{"formula": "V6SnSi", "sg": "Pm-3", "xc": "r²SCAN", "V_zz at the V nucleus [×10²¹ V/m²]": 1.77, "(V_xx − V_yy)/V_zz at the V site": 0.88, "V NQCC (absolute value) [MHz]": 2.23, "position of the highest-frequency peak in the vanadium NQR spectrum [MHz]": 0.438, "V_zz at the Sn nucleus [×10²¹ V/m²]": 0.00, "V_zz at the Si nucleus [×10²¹ V/m²]": 0.00}
{"formula": "YZrAu", "sg": "P21/m", "xc": "r²SCAN", "V_zz at the Y nucleus [×10²¹ V/m²]": 4.38, "(V_xx − V_yy)/V_zz at the Y site": 0.27, "V_zz at the Zr nucleus [×10²¹ V/m²]": 7.49, "(V_xx − V_yy)/V_zz at the Zr site": 0.20, "Zr NQCC (absolute value) [MHz]": 31.9, "position of the highest-frequency peak in the zirconium NQR spectrum [MHz]": 9.48}
{"formula": "Sr2In2Ga", "sg": "C2/m", "xc": "r²SCAN", "V_zz at the Ga nucleus [×10²¹ V/m²]": 1.42, "(V_xx − V_yy)/V_zz at the Ga site": 0.71, "Ga NQCC (absolute value) [MHz]": 5.89, "position of the highest-frequency peak in the gallium NQR spectrum [MHz]": 3.18}
{"formula": "Na8GeP4", "sg": "Fd-3m", "xc": "r²SCAN", "V_zz at the Ge nucleus [×10²¹ V/m²]": 0.00, "V_zz at the P nucleus [×10²¹ V/m²]": 9.32, "(V_xx − V_yy)/V_zz at the P site": 0.00}
{"formula": "Rb2LiCeI6", "sg": "Fm-3m", "xc": "r²SCAN+U", "V_zz at the Rb nucleus [×10²¹ V/m²]": 0.00, "V_zz at the Li nucleus [×10²¹ V/m²]": 0.00, "V_zz at the Ce nucleus [×10²¹ V/m²]": 0.00, "V_zz at the I nucleus [×10²¹ V/m²]": 11.4, "(V_xx − V_yy)/V_zz at the I site": 0.00, "I NQCC (absolute value) [MHz]": 190}
{"formula": "AgIn2SbTe2", "sg": "I-4m2", "xc": "r²SCAN+rVV10", "V_zz at the Ag nucleus [×10²¹ V/m²]": -1.56, "(V_xx − V_yy)/V_zz at the Ag site": 0.00, "V_zz at the In nucleus [×10²¹ V/m²]": -3.85, "(V_xx − V_yy)/V_zz at the In site": 0.73, "In NQCC (absolute value) [MHz]": 71.8, "position of the highest-frequency peak in the indium NQR spectrum [MHz]": 11.4}
{"formula": "SrCa2GeO", "sg": "P4/mmm", "xc": "r²SCAN", "V_zz at the Sr nucleus [×10²¹ V/m²]": -6.32, "(V_xx − V_yy)/V_zz at the Sr site": 0.00, "Sr NQCC (absolute value) [MHz]": 46.6, "position of the highest-frequency peak in the strontium NQR spectrum [MHz]": 7.77, "V_zz at the Ca nucleus [×10²¹ V/m²]": -4.20, "(V_xx − V_yy)/V_zz at the Ca site": 0.02}
{"formula": "Cu3ScTe4", "sg": "P-43m", "xc": "r²SCAN+rVV10", "V_zz at the Cu nucleus [×10²¹ V/m²]": -0.43, "(V_xx − V_yy)/V_zz at the Cu site": 0.00, "Cu NQCC (absolute value) [MHz]": 2.27, "position of the highest-frequency peak in the copper NQR spectrum [MHz]": 1.13, "V_zz at the Sc nucleus [×10²¹ V/m²]": 0.00, "V_zz at the Te nucleus [×10²¹ V/m²]": -21.6}
{"formula": "Cu2S", "sg": "P21", "xc": "r²SCAN", "V_zz at the S nucleus [×10²¹ V/m²]": -1.23, "(V_xx − V_yy)/V_zz at the S site": 0.25, "S NQCC (absolute value) [MHz]": 2.06, "position of the highest-frequency peak in the sulfur NQR spectrum [MHz]": 1.04}
{"formula": "CoPdGe4", "sg": "R-3m", "xc": "r²SCAN", "V_zz at the Co nucleus [×10²¹ V/m²]": 0.19, "(V_xx − V_yy)/V_zz at the Co site": 0.00, "Co NQCC (absolute value) [MHz]": 1.96, "position of the highest-frequency peak in the cobalt NQR spectrum [MHz]": 0.419, "V_zz at the Pd nucleus [×10²¹ V/m²]": -0.58, "(V_xx − V_yy)/V_zz at the Pd site": 0.00}
{"formula": "Y3W2N6", "sg": "I4/mmm", "xc": "r²SCAN", "V_zz at the W nucleus [×10²¹ V/m²]": 43.0, "(V_xx − V_yy)/V_zz at the W site": 0.00}
{"formula": "La3Rh4In2", "sg": "C2/m", "xc": "r²SCAN", "V_zz at the In nucleus [×10²¹ V/m²]": 17.2, "(V_xx − V_yy)/V_zz at the In site": 0.20, "In NQCC (absolute value) [MHz]": 321, "position of the highest-frequency peak in the indium NQR spectrum [MHz]": 53.3}
{"formula": "Ca2Ru7O18", "sg": "P-1", "xc": "r²SCAN", "V_zz at the Ca nucleus [×10²¹ V/m²]": -2.70, "(V_xx − V_yy)/V_zz at the Ca site": 0.70, "Ca NQCC (absolute value) [MHz]": 2.66, "position of the highest-frequency peak in the calcium NQR spectrum [MHz]": 0.541}
{"formula": "FeNi15Cu4", "sg": "P4/mmm", "xc": "r²SCAN", "V_zz at the Fe nucleus [×10²¹ V/m²]": -0.51, "(V_xx − V_yy)/V_zz at the Fe site": 0.00}
{"formula": "La2Ru2In3", "sg": "P-1", "xc": "r²SCAN", "V_zz at the La nucleus [×10²¹ V/m²]": 16.7, "(V_xx − V_yy)/V_zz at the La site": 0.22, "La NQCC (absolute value) [MHz]": 83.1, "position of the highest-frequency peak in the lanthanum NQR spectrum [MHz]": 17.7, "V_zz at the Ru nucleus [×10²¹ V/m²]": 15.3, "(V_xx − V_yy)/V_zz at the Ru site": 0.19}
{"formula": "KMnAlF6", "sg": "Pnma", "xc": "r²SCAN+U", "V_zz at the K nucleus [×10²¹ V/m²]": -1.51, "(V_xx − V_yy)/V_zz at the K site": 0.17, "K NQCC (absolute value) [MHz]": 2.20, "position of the highest-frequency peak in the potassium NQR spectrum [MHz]": 1.11, "V_zz at the Mn nucleus [×10²¹ V/m²]": -5.15, "(V_xx − V_yy)/V_zz at the Mn site": 0.61}
{"formula": "Ru4Ga3B2", "sg": "P4/mmm", "xc": "r²SCAN", "V_zz at the B nucleus [×10²¹ V/m²]": -0.51, "(V_xx − V_yy)/V_zz at the B site": 0.52, "B NQCC (absolute value) [MHz]": 0.499, "position of the highest-frequency peak in the boron NQR spectrum [MHz]": 0.261}
{"formula": "CeCrGe3", "sg": "P63/mmc", "xc": "r²SCAN", "V_zz at the Cr nucleus [×10²¹ V/m²]": -1.00, "(V_xx − V_yy)/V_zz at the Cr site": 0.00, "Cr NQCC (absolute value) [MHz]": 3.64, "position of the highest-frequency peak in the chromium NQR spectrum [MHz]": 1.82, "V_zz at the Ge nucleus [×10²¹ V/m²]": -2.70, "(V_xx − V_yy)/V_zz at the Ge site": 0.15}
{"formula": "Sr4Ge5Si2", "sg": "P2/m", "xc": "r²SCAN", "V_zz at the Si nucleus [×10²¹ V/m²]": 1.07, "(V_xx − V_yy)/V_zz at the Si site": 0.93}
{"formula": "ZnAl6", "sg": "Cmcm", "xc": "r²SCAN", "V_zz at the Zn nucleus [×10²¹ V/m²]": 2.80, "(V_xx − V_yy)/V_zz at the Zn site": 0.93, "Zn NQCC (absolute value) [MHz]": 8.25, "position of the highest-frequency peak in the zinc NQR spectrum [MHz]": 2.21}
{"formula": "La4SnBi2Se", "sg": "P2/m", "xc": "r²SCAN+rVV10", "V_zz at the Sn nucleus [×10²¹ V/m²]": -2.15, "(V_xx − V_yy)/V_zz at the Sn site": 0.19, "V_zz at the Se nucleus [×10²¹ V/m²]": 2.14, "(V_xx − V_yy)/V_zz at the Se site": 0.78}
{"formula": "pyrite-type RhO2", "xc": "r²SCAN", "V_zz at the Rh nucleus [×10²¹ V/m²]": -5.14, "(V_xx − V_yy)/V_zz at the Rh site": 0.00, "V_zz at the O nucleus [×10²¹ V/m²]": -8.64, "(V_xx − V_yy)/V_zz at the O site": 0.00, "O NQCC (absolute value) [MHz]": 5.35, "position of the highest-frequency peak in the oxygen NQR spectrum [MHz]": 1.60}
{"formula": "Ba2MgAu4Sb3", "sg": "P-4m2", "xc": "r²SCAN+rVV10", "V_zz at the Ba nucleus [×10²¹ V/m²]": -3.76, "(V_xx − V_yy)/V_zz at the Ba site": 0.91, "Ba NQCC (absolute value) [MHz]": 21.5, "position of the highest-frequency peak in the barium NQR spectrum [MHz]": 12.1, "V_zz at the Mg nucleus [×10²¹ V/m²]": -0.58, "(V_xx − V_yy)/V_zz at the Mg site": 0.00}
{"formula": "LiPuF6", "sg": "R-3", "xc": "r²SCAN+U", "V_zz at the Li nucleus [×10²¹ V/m²]": -0.012, "(V_xx − V_yy)/V_zz at the Li site": 0.00, "Li NQCC (absolute value) [MHz]": 0.011, "position of the highest-frequency peak in the lithium NQR spectrum [MHz]": 0.006, "V_zz at the F nucleus [×10²¹ V/m²]": 8.43, "(V_xx − V_yy)/V_zz at the F site": 0.10}
{"formula": "La5Rh2Sb", "sg": "I4/mcm", "xc": "r²SCAN", "V_zz at the Rh nucleus [×10²¹ V/m²]": -1.74, "(V_xx − V_yy)/V_zz at the Rh site": 0.30, "V_zz at the Sb nucleus [×10²¹ V/m²]": -1.19, "(V_xx − V_yy)/V_zz at the Sb site": 0.00, "Sb NQCC (absolute value) [MHz]": 15.6, "position of the highest-frequency peak in the antimony NQR spectrum [MHz]": 4.67}
{"formula": "Mg3Ag4In", "sg": "R-3m", "xc": "r²SCAN", "V_zz at the In nucleus [×10²¹ V/m²]": 1.91, "(V_xx − V_yy)/V_zz at the In site": 0.00, "In NQCC (absolute value) [MHz]": 35.6, "position of the highest-frequency peak in the indium NQR spectrum [MHz]": 5.94}
{"formula": "K2SrOsO6", "sg": "I4/m", "xc": "r²SCAN", "V_zz at the K nucleus [×10²¹ V/m²]": -0.75, "(V_xx − V_yy)/V_zz at the K site": 0.00, "K NQCC (absolute value) [MHz]": 1.10, "position of the highest-frequency peak in the potassium NQR spectrum [MHz]": 0.549, "V_zz at the Sr nucleus [×10²¹ V/m²]": 0.117, "(V_xx − V_yy)/V_zz at the Sr site": 0.00}
{"formula": "TlBiCdSe3", "sg": "P21/m", "xc": "r²SCAN+rVV10", "V_zz at the Cd nucleus [×10²¹ V/m²]": 3.08, "(V_xx − V_yy)/V_zz at the Cd site": 0.24}
{"formula": "Sr2CrSbO6", "sg": "I4/m", "xc": "r²SCAN+U", "V_zz at the Sr nucleus [×10²¹ V/m²]": -3.71, "(V_xx − V_yy)/V_zz at the Sr site": 0.00, "Sr NQCC (absolute value) [MHz]": 27.3, "position of the highest-frequency peak in the strontium NQR spectrum [MHz]": 4.56, "V_zz at the Cr nucleus [×10²¹ V/m²]": 0.56, "(V_xx − V_yy)/V_zz at the Cr site": 0.00}
{"formula": "CsGeF5", "sg": "Imma", "xc": "r²SCAN", "V_zz at the Cs nucleus [×10²¹ V/m²]": 2.58, "(V_xx − V_yy)/V_zz at the Cs site": 0.30, "Cs NQCC (absolute value) [MHz]": 0.214, "position of the highest-frequency peak in the cesium NQR spectrum [MHz]": 0.045, "V_zz at the Ge nucleus [×10²¹ V/m²]": 16.6, "(V_xx − V_yy)/V_zz at the Ge site": 0.02}
{"formula": "TiTa3Fe4", "sg": "P4/mmm", "xc": "r²SCAN", "V_zz at the Ti nucleus [×10²¹ V/m²]": -0.43, "(V_xx − V_yy)/V_zz at the Ti site": 0.00, "Ti NQCC (absolute value) [MHz]": 2.56, "position of the highest-frequency peak in the titanium NQR spectrum [MHz]": 0.549}
{"formula": "NbV5Mo6", "sg": "Immm", "xc": "r²SCAN", "V_zz at the Nb nucleus [×10²¹ V/m²]": 0.82, "(V_xx − V_yy)/V_zz at the Nb site": 0.90, "Nb NQCC (absolute value) [MHz]": 6.33, "position of the highest-frequency peak in the niobium NQR spectrum [MHz]": 0.982}